Computed values

crystal	symmetry	system	method	remark	result
YBiO2I2	P4mm	sheet, 2 layers	HSE06+D3	-	theoretical smallest direct gap 2.907 eV
HfPo	Fm-3m	(001) surface, 11.9 Å film	DFT (PBEsol)	-	density of states within about 0.2 eV of the Fermi level 0.983 states/eV per atom
orthorhombic B4Ti3(010) slab	Immm, #71	4.8-Å-thick slab	DFT (r2SCAN)	-	mean distance to the nearest neighbour 1.986 Å; distance between the film's outermost nuclei 3.256 Å; shortest distance between two atoms 1.746 Å
orthorhombic C2NiYb(010) slab	Amm2, #38	4.5-Å-thick slab	DFT (PBEsol)	-	surface energy 2.18 J/m²
tetragonal Fe2PdPtSi2	P4mm, #99	-	HSE12s	-	density of states within about 0.4 eV of the Fermi level 0.387 states/eV per atom; spin polarisation near the Fermi level -17.09 %; largest spin moment on one atom 3.365 μB
orthorhombic Cu2GeSe2Te	Imm2, #44	-	MACE-MPA-0 (machine-learned potential)	-	volume 24.0 Å³ per atom
TiTa4W5	P4/mmm	-	DFT (PBEsol)	-	bulk modulus 251 GPa
trigonal CsF6HgNa(11-20) slab	P312, #149	8.9-Å-thick slab	hybrid DFT (HSE06)	doubtful: this k-mesh is coarse for a metal	ionization potential 8.23 eV
cubic Laves phase EuPt2	-	Ir_{Pt} defect, 1-in-16 replacement	hybrid DFT (HSE06)	doubtful	density of states within about 0.4 eV of the Fermi level 0.473 states/eV per atom
PdCu2	I4/mmm	neutral Cu vacancy, 27-atom cell	optPBE-vdW	-	density of states within about 0.4 eV of the Fermi level 0.352 states/eV per atom
orthorhombic FHMgO	Pmn21, #31	-	hybrid DFT (HSE06)	doubtful	hole mass (harmonic mean over directions) 1.653 m_e
HfSnPtS6	P3m1	neutral Hf-on-Sn antisite, 36-atom cell, from the pure elements	PET-MAD-S 1.6+D3(BJ) (machine-learned potential)	-	formation energy -3.58 eV
Sc3Ag2RhGe3	Amm2	-	hybrid DFT (HSE06)	doubtful: the cell and its end members may not have kept one structure	energy of mixing from ScRhGe and ScAgGe in the P-62m structure 35.87 meV/atom
monoclinic GaKSe2(001) slab	C2/c, #15	21.4-Å-thick slab	r2SCAN+rVV10	-	theoretical smallest direct gap 2.907 eV
Nb4W5Mo	P4/mmm	-	hybrid DFT (HSE06)	-	theoretical band gap 0.00 eV
monoclinic CuV5	P2/m, #10	-	DFT (PBEsol)	doubtful: it relaxed to a cell whose proportions differ from the given one's by over 8%	theoretical band gap 0.00 eV